At the SevenNet-0 (machine-learned potential) level, dolomite-type BaB2TiO6 (+1% uniaxial strain along [0001]) shows an energy relative to the unstrained cell of 0.244 meV/atom and a uniaxial stress, positive in tension of 0.617 GPa. At the PBE level, monoclinic YSc2InN4 [P2/m] (+1.5% shear strain between [100] and [010]) (remark: doubtful: it includes the strain energy of another functional's geometry) shows an energy relative to the unstrained cell of 1.175 meV/atom. According to bond-order (force field), tetragonal Cd3SeTe2 [I-4m2] (-3.6% uniaxial strain along [100], other dimensions held) has an energy relative to the unstrained cell of 8.403 meV/atom and a uniaxial stress, positive in tension of -2.377 GPa. According to PET-OMAD-S (machine-learned potential), monoclinic Co2SSb2O [Pm] (-0.75% biaxial strain in the (010) plane) has an energy relative to the unstrained cell of 1.167 meV/atom and a mean in-plane stress, positive in tension of -1.609 GPa. According to r2SCAN+D3(BJ), zinc-blende GaN [F-43m] (+1.5% uniaxial strain along [111]) has an energy relative to the unstrained cell of 2.863 meV/atom and a uniaxial stress, positive in tension of 5.679 GPa. According to PET-MAD-S 1.6 (machine-learned potential), orthorhombic Ba2BiTaO6 [Pmm2] (+3% uniaxial strain along [001], other dimensions held) has an energy relative to the unstrained cell of 3.351 meV/atom and a uniaxial stress, positive in tension of 1.769 GPa. According to PBEsol, monoclinic SnSi3O8 [C2/m] (-1% uniaxial strain along [010]) has an energy relative to the unstrained cell of 1.460 meV/atom and a uniaxial stress, positive in tension of -5.072 GPa. According to rSCAN, wurtzite GaAs [P63mc] (+6.75% shear strain between [11-20] and [1-100]) has an energy relative to the unstrained cell of 15.47 meV/atom and a shear stress of 3.194 GPa. At the PET-OMat-S (machine-learned potential) level, trigonal In6GaAlN8 [P3m1] (-3% uniaxial strain along [0001]) shows an energy relative to the unstrained cell of 8.321 meV/atom and a uniaxial stress, positive in tension of -5.845 GPa. According to MACE-MPA-0 (machine-learned potential), monoclinic WMo5 [C2/m] (+2% biaxial strain in the (100) plane) has an energy relative to the unstrained cell of 15.98 meV/atom and a mean in-plane stress, positive in tension of 7.846 GPa. At the MACE-MPA-0 (machine-learned potential) level, Co9S8 [Fm-3m] (+1.5% biaxial strain in the (110) plane, other dimensions held) shows an energy relative to the unstrained cell of 6.089 meV/atom and a mean in-plane stress, positive in tension of 4.524 GPa. At the SevenNet-l3i5 (machine-learned potential) level, tetragonal PrBi2O4I [P4/mmm] (+1% uniaxial strain along [100], other dimensions held) shows an energy relative to the unstrained cell of 0.875 meV/atom and a uniaxial stress, positive in tension of 1.403 GPa. At the PBE level, trigonal InGaP2 [P3m1] (-3% uniaxial strain along [1-100]) shows an energy relative to the unstrained cell of 6.821 meV/atom and a uniaxial stress, positive in tension of -3.011 GPa. According to r2SCAN, trigonal SrCeO3 [P3m1] (-3% biaxial strain in the (0001) plane) has an energy relative to the unstrained cell of 22.70 meV/atom and a mean in-plane stress, positive in tension of -8.237 GPa. At the PBE level, wurtzite GaP (+2.4% shear strain between [11-20] and [0001]) shows an energy relative to the unstrained cell of 1.555 meV/atom and a shear stress of 1.002 GPa. At the SevenNet-0 (machine-learned potential) level, monoclinic TiMoCN [Cm] (-2.4% biaxial strain in the (001) plane) shows an energy relative to the unstrained cell of 13.63 meV/atom and a mean in-plane stress, positive in tension of -8.343 GPa. According to GFN1-xTB (tight binding), a sheet of Ti3SnSe8 (+1% biaxial strain in its plane) has an energy relative to the unstrained cell of 1.000 meV/atom and a mean in-plane stress, positive in tension of 0.457 N/m. At the MACE-MPA-0 (machine-learned potential) level, tetragonal Sr2RuNbO6 [I4/m] (-1.5% biaxial strain in the (001) plane) shows an energy relative to the unstrained cell of 4.014 meV/atom and a mean in-plane stress, positive in tension of -3.373 GPa. At the CHGNet 0.3.0 (machine-learned potential) level, trigonal In3GaN4 [P3m1] (+1% biaxial strain in the (0001) plane) shows an energy relative to the unstrained cell of 1.446 meV/atom and a mean in-plane stress, positive in tension of 1.580 GPa. According to CHGNet 0.3.0 (machine-learned potential), monoclinic Na2Be2O3 [P2_1/c] (+3.38% shear strain between [001] and [010]) has an energy relative to the unstrained cell of 2.371 meV/atom and a shear stress of 2.467 GPa. According to PBE, tetragonal Zr3GeO8 [I-42m] (+0.8% biaxial strain in the (001) plane) has an energy relative to the unstrained cell of 1.799 meV/atom and a mean in-plane stress, positive in tension of 3.511 GPa. According to r2SCAN, monoclinic HfSe2 [P2_1/c] (+1% biaxial strain in the (100) plane) has an energy relative to the unstrained cell of 2.290 meV/atom and a mean in-plane stress, positive in tension of 1.567 GPa. At the MACE-MPA-0 (machine-learned potential) level, orthorhombic Fe3Co3Pt2 [Pmmm] (+2.25% uniaxial strain along [100], other dimensions held) shows an energy relative to the unstrained cell of 4.596 meV/atom and a uniaxial stress, positive in tension of 5.035 GPa. According to PET-MAD-S 1.6 (machine-learned potential), orthorhombic TiMo [Cmmm] (+2.4% shear strain between [100] and [010]) has an energy relative to the unstrained cell of 1.542 meV/atom and a shear stress of 1.283 GPa. At the r2SCAN level, a freestanding sheet of HfMoTe4 (+1.6% biaxial strain in its plane) (remark: doubtful: the cells may differ in a second way, such as a distortion that only some of them made, so their differences needn't come from the stated change) shows an energy relative to the unstrained cell of 2.176 meV/atom and a mean in-plane stress, positive in tension of 0.963 N/m. According to PET-OMAD-S+D3(BJ) (machine-learned potential), perovskite CsCaF3 (+2% biaxial strain in the (001) plane) has an energy relative to the unstrained cell of 5.419 meV/atom and a mean in-plane stress, positive in tension of 2.349 GPa. According to MACE-MPA-0 (machine-learned potential), trigonal W3MoB8 [P3m1] (-1.6% uniaxial strain along [0001]) has an energy relative to the unstrained cell of 3.761 meV/atom and a uniaxial stress, positive in tension of -8.117 GPa. At the MACE-MPA-0 (machine-learned potential) level, orthorhombic PdNiGe2 [Pmn2_1] (+3% uniaxial strain along [001]) shows an energy relative to the unstrained cell of 3.297 meV/atom and a uniaxial stress, positive in tension of 2.345 GPa. At the SevenNet-l3i5+D3(BJ) (machine-learned potential) level, InGaPSb [Pmm2] (-1.2% biaxial strain in the (100) plane) shows an energy relative to the unstrained cell of 2.257 meV/atom and a mean in-plane stress, positive in tension of -1.129 GPa. At the PBE+D3(BJ) level, rhombohedral Ta2SSe3 [R3m] (+3% biaxial strain in the (0001) plane, other dimensions held) shows an energy relative to the unstrained cell of 23.14 meV/atom and a mean in-plane stress, positive in tension of 5.746 GPa. At the PET-MAD-S 1.6 (machine-learned potential) level, W2ReO9 [P-3m1] (+1.6% biaxial strain in the (0001) plane) shows an energy relative to the unstrained cell of 6.234 meV/atom and a mean in-plane stress, positive in tension of 4.579 GPa. According to PBEsol, CdHgZn2Te4 [I-4] (+2.25% uniaxial strain along [110], other dimensions held) has an energy relative to the unstrained cell of 3.345 meV/atom and a uniaxial stress, positive in tension of 1.624 GPa.